crystal & symmetry & system & functional & remark & result \\
\hline
N1 Si1 Zr2 & Immm & - & MACE-MPA-0 (machine-learned potential) & - & min. optical phonon freq. at Γ (imag. as negative) 97.82 cm⁻¹ \\
Pt7 Ti1 & P$\bar{6}$m2 & - & EAM (force field) & - & min. optical phonon freq. at Γ (imag. as negative) 61.66 cm⁻¹ \\
Ag3 As1 Ca3 P2 & P$\bar{6}$ & - & PET-MAD-S 1.6 (machine-learned potential) & - & min. optical phonon freq. at Γ (imag. as negative) 71.33 cm⁻¹ \\
MgTcF6 & R-3 & - & PET-MAD-S 1.6 (machine-learned potential) & - & min. optical phonon freq. at Γ (imag. as negative) 108.2 cm⁻¹ \\
Al1 Au7 & Fm$\bar{3}$m & - & PET-OMat-S (machine-learned potential) & - & min. optical phonon freq. at Γ (imag. as negative) -26.38 cm⁻¹ \\
C1 In2 Pb1 & P6$_3$/mmc & - & BEEF-vdW & - & min. optical phonon freq. at Γ (imag. as negative) 15.84 cm⁻¹ \\
Ta4MoFe3 & I4/mmm & - & MACE-MPA-0 (machine-learned potential) & - & min. optical phonon freq. at Γ (imag. as negative) 59.22 cm⁻¹ \\
Fe2Pt3Ni2 & R3m & - & EAM (force field) & - & min. optical phonon freq. at Γ (imag. as negative) 35.24 cm⁻¹ \\
Cd1 Cl6 Sn1 & R$\bar{3}$ & - & SevenNet-0+D3(BJ) (machine-learned potential) & - & min. optical phonon freq. at Γ (imag. as negative) 59.98 cm⁻¹ \\
Bi1 Cu1 In2 Se2 & I$\bar{4}$m2 & - & LDA & - & min. optical phonon freq. at Γ (imag. as negative) 20.83 cm⁻¹ \\
Ca2 Rh1 & I4/mmm & - & PBEsol & - & min. optical phonon freq. at Γ (imag. as negative) 104.5 cm⁻¹ \\
CS2 & Pnma & at 1 GPa & r2SCAN+D3(BJ) & - & min. optical phonon freq. at Γ (imag. as negative) 29.12 cm⁻¹ \\
BaNiGe2 & Cmcm & - & PBEsol & - & min. optical phonon freq. at Γ (imag. as negative) 74.73 cm⁻¹ \\
Al4 Cu2 Ir1 & Cmmm & - & PBEsol & - & min. optical phonon freq. at Γ (imag. as negative) 98.86 cm⁻¹ \\
Bi2 In2 La2 O1 & I4/mmm & - & HSE06 & - & min. optical phonon freq. at Γ (imag. as negative) 42.54 cm⁻¹ \\
Al3 Co2 Cu1 & I4/mmm & - & HSE06 & - & min. optical phonon freq. at Γ (imag. as negative) 142.5 cm⁻¹ \\
Fe1 Ta7 & Im$\bar{3}$m & - & PET-OMat-S (machine-learned potential) & - & min. optical phonon freq. at Γ (imag. as negative) 64.36 cm⁻¹ \\
Au1 La1 Pb1 & P6$_3$mc & - & PBEsol & - & min. optical phonon freq. at Γ (imag. as negative) 55.66 cm⁻¹ \\
Ga5 Ti3 & Pmmm & - & SevenNet-l3i5 (machine-learned potential) & - & min. optical phonon freq. at Γ (imag. as negative) 95.63 cm⁻¹ \\
B1 Ga2 N3 & Imm2 & at 10 GPa & GAM & doubtful: the pseudopotential, basis or grid may have caused an error & min. optical phonon freq. at Γ (imag. as negative) 192.4 cm⁻¹ \\
F6 Ga1 Sc1 & R$\bar{3}$ & - & PBEsol & - & min. optical phonon freq. at Γ (imag. as negative) 76.49 cm⁻¹; relative permittivity ε$_r$ (electronic contribution, averaged over directions) 2.276; n$_∞$ (orientational average) 1.509; extraordinary minus ordinary refractive index 0.006 \\
Li4 P2 Zn1 & R$\bar{3}$m & - & MACE-MPA-0 (machine-learned potential) & - & min. optical phonon freq. at Γ (imag. as negative) 57.84 cm⁻¹ \\
Bi1 Ca1 Li1 & P6$_3$/mmc & - & rev-vdW-DF2 & - & min. optical phonon freq. at Γ (imag. as negative) -71.69 cm⁻¹ \\
Ag2 Se3 Ti1 & Cmc2$_1$ & - & MACE-MPA-0 (machine-learned potential) & - & min. optical phonon freq. at Γ (imag. as negative) 30.54 cm⁻¹ \\
N1 Ni6 & P$\bar{3}$1m & - & MACE-MPA-0 (machine-learned potential) & - & min. optical phonon freq. at Γ (imag. as negative) 128.1 cm⁻¹ \\
Pd5 Rh3 & I$\bar{4}$m2 & - & PET-OMAD-S (machine-learned potential) & - & min. optical phonon freq. at Γ (imag. as negative) 109.5 cm⁻¹ \\
Al4 Pd1 Pt5 Sr2 & Cmmm & - & PET-OMat-S (machine-learned potential) & - & min. optical phonon freq. at Γ (imag. as negative) 50.94 cm⁻¹ \\
α-UCdO$_4$ & - & - & PBEsol & - & min. optical phonon freq. at Γ (imag. as negative) 90.43 cm⁻¹; relative permittivity ε$_r$ (electronic contribution, averaged over directions) 7.318; n$_∞$ (orientational average) 2.705; extraordinary minus ordinary refractive index -0.205 \\
Ge1 S4 Zn3 & Pmm2 & - & PBEsol & - & min. optical phonon freq. at Γ (imag. as negative) 31.01 cm⁻¹ \\
Ag1 O8 P2 Rh1 & C2/m & - & MACE-MPA-0 (machine-learned potential) & - & min. optical phonon freq. at Γ (imag. as negative) 49.17 cm⁻¹ \\
Ba1 Cu1 F6 & R$\bar{3}$m & - & SevenNet-0 (machine-learned potential) & - & min. optical phonon freq. at Γ (imag. as negative) -36.64 cm⁻¹ \\
tantalum diboride (TaB$_2$) & R$\bar{3}$m & - & PET-OMat-S (machine-learned potential) & - & min. optical phonon freq. at Γ (imag. as negative) 145.4 cm⁻¹ \\